First-principles data

1. Ga₆TeSe₃S₂ in Cm, atomically thin sheet, thickness of 3 layers: PET-MAD-S 1.6+D3(BJ) (machine-learned potential) energy of cleavage 0.30 J/m^2